Simulation summary

| compound | space group | theory | formation enthalpy [eV/atom] |
|---|---|---|---|
| MgVO2 | I4_1/amd, no. 141 | r²SCAN | -2.59 |